Calculated properties

TlMn3AlO8 (thallium manganese aluminum oxide) (Cm) / r2SCAN+rVV10 / bulk modulus B_0 176 GPa
MnGaO2(OH)2 (Fdd2) / r2SCAN+U / atomic volume 8.1 Å3/atom
WS4 (tungsten sulfide) (Cm) / r2SCAN+rVV10 / atomic volume 20.7 Å3/atom
KMoOF2 (P4/mmm) / DFT-r2SCAN / largest atom-resolved magnetic moment 1.42 μB / magnetic polarization J 0.00 T / energy by which FM order is favored over the best competing order -437 meV per magnetic atom